Simulation summary

## IrThGe (space group Pnma, #62), compare: mixture
PBE against the same mixture results
energy above the competing phase assemblage with the Perdew-Burke-Ernzerhof functional: -16 meV per atom

## AlTi$_{7}$ (space group P$\bar{6}$m2, #187)
r²SCAN results
calculated electronic band gap: 0.0 eV

## Al$_{3}$InCa$_{2}$P$_{4}$ (space group P3m1, #156)
r²SCAN results
ΔE$_{f}$: -0.9 eV/atom

## ScBC3 (space group Pbam)
PBE results
mass density: 3.42 g/cc
decomposition energy (negative if stable): 88 meV per atom
cohesion energy: 7.07 eV/atom
N(E$_{F}$): 0.18 per eV per atom

## vacancy-ordered double perovskite cesium tellurium bromide
a fit to the RPA's screening (on r2SCAN's bands) results
screening parameter μ: 1.16 Å⁻¹

## lithium iron(III) oxide (space group I$\bar{4}$2d, #122)
PBE+U results
mean atomic volume: 11 Å³/atom

## W2Se3S (space group R3m)
r2SCAN+rVV10 results
ΔE$_{f}$: -0.7 eV/atom

## K$_{2}$ZrB$_{2}$O$_{6}$ (space group R$\bar{3}$m, #166)
r2SCAN+rVV10 results
net spin moment: 0.0 μB/atom

## Lu4IrAu3 (space group Pmm2), no spin
r²SCAN results
modulus of rigidity: 34 GPa
modulus of elasticity in tension: 92 GPa

## ZnC2O4 (space group P21/c)
HSE06 results
calculated electronic band gap: 5.2 eV

## Re$_{2}$LiO$_{6}$ (space group Immm, #71)
r²SCAN results
mass density: 7.78 g/cc
cohesion energy: 5.57 eV/atom
N(E$_{F}$): 0.292 per eV per atom

## Na6BiH2Cl (space group R3)
r2SCAN+rVV10 results
ΔE$_{f}$: -0.7 eV/atom